dipolar dissociation (DD) channel e⁻ + SiF(SH) → [SH]⁻ + [SiF]⁺ + e⁻ (gas phase); PBE0-D3(BJ)//ωB97X-D3(BJ) (remark: not checked against measurements); thermochemical threshold Eth(0 K) 9.05 eV
wurtzite CoO(0001) with 5.7 bridging OH per nm² (a model of native cobalt oxide), HfCl4 adsorbed, lateral cell area: 1.40 nm²; transition-state theory on rev-vdW-DF2//r2SCAN+rVV10 (remark: not checked against measurements; includes a rearrangement of the surface; this method nearly closes the oxide's gap); Arrhenius parameter Ea of molecular desorption at 250 °C 2.57 eV; log10(k_des/s⁻¹) for molecular desorption at 150 °C -13.5; log10(k_des/s⁻¹) for molecular desorption at 250 °C -7.6; log10(k_des/s⁻¹) for molecular desorption at 350 °C -3.6; log10(k_des/s⁻¹) for molecular desorption at 450 °C -0.8
Ca-substituted polar orthorhombic Hf0.5Zr0.5O2 with Ca on 3.12% of cation sites and 1.56% of the O sites vacant to compensate it, (001) film biaxially strained by +3%, one Zr16Hf15CaO63 SQS, P reversal in 32 f.u., lowest path found, path unconstrained; r2SCAN+rVV10; V‡ per cation site 35.23 Å³; calculated band gap Eg (at the transition state) 3.94 eV
bare W(110) surface, reaction Hf(NMe2)4 → Hf(NMe2)3* + NMe2* (Hf(NMe2)4 = tetrakis(dimethylamido)hafnium) at a full inhibitor layer of HCOOH (bound by HCOOH → CHO2* + ½ H2; 7.4 per nm²), less one molecule per cell,, lateral cell area: 1.48 nm²; optB88-vdW//r2SCAN+rVV10 (remark: not checked against measurements; the inhibitors move aside, over an unknown barrier); apparent activation energy relative to the separated reactants 0.72 eV; surface reaction barrier starting from the adsorbed state 1.77 eV; transition-state destabilization by the inhibitor (positive if raised), inhibited minus uninhibited surface at their respective best sites 3.68 eV; ΔE_rxn (separated reactants → adsorbed products) -0.16 eV
Si2N2O glass, reaction Si-N + HBr → Si-Br + H-N of one molecule with one Si-N bond, for a single 1.72 Å bond selected for its low transition-state energy, attacked Si coordinated by 1 O and 3 N, leaving N by 3 Si at 87° and 122° to that bond; PBE0-D3(BJ) on r2SCAN+rVV10 geometries (remark: a learned potential made the glass); calculated zone-center band gap of the bare supercell before adding the molecule 4.96 eV; calculated zone-center band gap of the supercell with the intact molecule next to the reaction site 4.94 eV
rutile TiO2 with 2 Ge for Ti in 8 formula units, one quasi-random cell, stress-free, space group Cm; r2SCAN+rVV10 (remark: not checked against measurements); effective CN of Ge atoms 6; maximum displacement of germanium atoms from their ideal sites 0.02 Å; maximum displacement of oxygen atoms from their ideal sites 0.07 Å
the reaction RuI3* → RuI2* + I* on Ru(0001); r2SCAN+rVV10//rev-vdW-DF2 (remark: this method puts whole depositions too far uphill); reaction energy with each species adsorbed separately -0.28 eV
reaction N2* → 2 N* on Si-terminated C54-TiSi2(111); RPBE//rev-vdW-DF2; Ea from the adsorbed reactant 1.20 eV; transition-state level on the energy profile, with the gas-phase reactant as zero 1.29 eV
amorphous InGaZnO4 (cooled at 3 K/ps), In atom (neighbours O at 2.01, 2.03, 2.17 and 2.54 Å; H at 1.82 Å; nearest metal Ga at 2.97 Å; 1.62 Å from the defect) at an O vacancy holding one H (charge 0; as H on metal; the missing O was bonded to 2 In, 1 Ga and 1 Zn; nearest metals In at 1.6 Å, Ga at 2.3 Å, Zn at 2.3 Å, In at 2.4 Å and Ga at 3.4 Å); r²SCAN (remark: a learned potential made the glass; it may ionize in a larger cell; this form is never the stable one in HSE06); spin-up minus spin-down s-electron count in the atomic PAW sphere -0.002 electrons; on-site p spin magnetisation within the PAW radius 0.001 electrons; d-orbital spin population in the atom's PAW sphere 0.008 electrons
gaseous ZnPh2, name: diphenylzinc; binary-encounter-Bethe (BEB) theory on Hartree-Fock orbitals with an ωB97M-V threshold (remark: not checked against measurements); total electron impact ionisation cross-section at 70 eV 27.9 Å²; total electron impact ionisation cross-section at 100 eV 27.1 Å²; total electron impact ionisation cross-section at 200 eV 21.8 Å²; total electron impact ionisation cross-section at 500 eV 13.1 Å²; total electron impact ionisation cross-section at 1000 eV 8.04 Å²
gaseous TaF4(OH), name: tetrafluoro(hydroxo)tantalum; ωB97X-D3(BJ); zero point energy (ZPE) 0.603 eV; lowest harmonic vibrational frequency 89 cm⁻¹; highest vibrational frequency in the harmonic approximation 3908 cm⁻¹
gaseous Hf(N(SiH3)2)(CH3O)(MeCp)2; ωB97X-D3(BJ); electric dipole magnitude 3.09 D
O_i in an a-Ta2O5 stack with TiN(001) electrodes on both sides, located in the electrode at a distance of 2.2 Å from interface #1, areal concentration 8.6×10¹³ cm⁻²; HSE06 (remark: one site in one model; the defect moves or rebonds away from this site); qB(O), the net Bader charge -1.46 e
amorphous Si3N4 surface with 4.3 NH2 nm⁻² and 4.3 NH nm⁻², reaction [C6H3N3]H* + RuO4 → [C6H3N3]ORuO2(OH)* at a full inhibitor layer of benzotriazole (bound by benzotriazole + NH2* → C6H4N3* + NH3; 3.4 per nm²), lateral cell area: 1.16 nm²; r2SCAN+rVV10 (remark: one patch of a glass that a learned potential made; the slab has a lower form); d(H–O) of the reacting pair at the TS 1.56 Å; d(C–O) of the reacting pair at the TS 1.68 Å; d(C–H) of the reacting pair at the TS 1.17 Å
gaseous SiI3CH2CHCH2, 10 Pa in 100 Pa N2; unimolecular rate theory on ωB97M(2)//PBE0-D3(BJ) (remark: the same calculation in ωB97M-V missed its lab check on main-group rates; faster routes may be missing); decadic logarithm of the maximum total rate coefficient for single-step unimolecular decomposition in s⁻¹ at 100 °C -22.7; decadic logarithm of the maximum total rate coefficient for single-step unimolecular decomposition in s⁻¹ at 200 °C -13.8; decadic logarithm of the maximum total rate coefficient for single-step unimolecular decomposition in s⁻¹ at 300 °C -8.1; decadic logarithm of the maximum total rate coefficient for single-step unimolecular decomposition in s⁻¹ at 400 °C -4.0; lower bound on the temperature at which the total one-step unimolecular decomposition rate reaches 0.01 s⁻¹ 465 °C
Al4Ca in I4/mmm; r²SCAN (remark: not checked against measurements); ρλ along the a axis at constant λ 15.5 ×10⁻¹⁶ Ω m²; ρλ along the c axis at constant λ 37.2 ×10⁻¹⁶ Ω m²; orientation-averaged ρ₀λ figure of merit in the constant-mean-free-path approximation 19.2 ×10⁻¹⁶ Ω m²